## InGaS2Te (Imm2, no. 44)
PET-MAD-S 1.6 (machine-learned potential) results
lowest optical phonon frequency at Γ (imaginary shown as negative): 37.64 cm^-1

## Sc3V3N8 (P-6, no. 174)
PET-OMAD-S (machine-learned potential) results
lowest optical phonon frequency at Γ (imaginary shown as negative): 66.41 cm^-1

## L10 PtZn (P4/mmm, no. 123)
CHGNet 0.3.0 (machine-learned potential) results
remark: doubtful: it relaxed to a cell whose proportions differ from the given one's by over 8%
lowest optical phonon frequency at Γ (imaginary shown as negative): 99.88 cm^-1

## inverse perovskite Sc3AlC
GGA-PBE results
lowest optical phonon frequency at Γ (imaginary shown as negative): 183.8 cm^-1